DFT results

* I-4 ZnIn2Se4(100) on F-43m ZnSe(110): r²SCAN+rVV10 work of separation 0.280 J m⁻², d_min (film–substrate) 2.41 angstrom, interface dipole 0.598 eV
* cubic SiC2N4(100) covered by orthorhombic SrCaSi(100), fit 2: r²SCAN+rVV10 d_min (film–substrate) 2.24 angstrom, interface dipole -1.55 eV
* Os on GaSb(110): r²SCAN interface energy E_int 1.50 J m⁻²
* a-ZrO2 with a Ti3Tc overlayer: r²SCAN with HSE06 band edges (remark: a learned potential made the glass; doubtful) φBp 4.08 eV
* AlSc on amorphous Al2O3: r²SCAN with HSE06 band edges (remark: a learned potential made the glass; doubtful) φBp 4.84 eV
* I41/amd ScPO4(100) on R3m GeTe(11-20): r²SCAN+rVV10 work of separation 0.565 J m⁻², d_min (film–substrate) 2.16 angstrom, interface dipole 0.0366 eV
* cubic ErSb(100)/tetragonal CuGaTe2(110): r²SCAN+rVV10 with HSE06 band edges (remark: this method failed a lab check: a barrier's change between two metals on one substrate; 4f levels left out) φBn 0.841 eV, φBp 0.359 eV
* P42/mnm GeO2(100) on Fm-3m BaO(100), fit 2: r²SCAN+rVV10 with HSE06 band edges band offset VBM(GeO2) − VBM(BaO) -3.77 eV, band offset CBM(GeO2) − CBM(BaO) -3.24 eV